Computed values

A C atom (bonded to 2 H and 2 C; one of 2 alike) of intact adsorbed Ru(EtCp)2 on clean (001) face of HfO₂ in the monoclinic phase (coverage 0.95 per nm²) was studied in PBEsol ΔSCF on r²SCAN+rVV10 geometries (remark: not checked against measurements; the surface is metastable, as it has a lower form; partly dissociated, with a bond stretched by over 18%; a bond of the surface opens), where its core-level C 1s binding-energy shift (relative to C bonded to 2 H and 2 C in gaseous Ru(EtCp)2) equals -0.10 eV. A C atom (in C8H20HfN2; bonded to 2 H, N and C; one of 4 alike) of the adsorbed product of the step O-H* + O-Hf(NEt2)3* → (O)2Hf(NEt2)2* + HNEt2 (earlier: Hf(NEt2)4 binds at O-H and loses NEt2 as HNEt2) on amorphous SiO2 with 4.1 OH per nm² (coverage 0.69 per nm²) was studied in PBEsol ΔSCF on r²SCAN+rVV10 geometries (remark: not checked against measurements; one small patch, and a learned potential made the glass; the surface is metastable, as it has a lower form; the product may have lower forms), where its core-level C 1s binding-energy shift (relative to C bonded to 2 H, N and C in gaseous Hf(NEt2)4, a mean over 8 such atoms) equals -0.13 eV.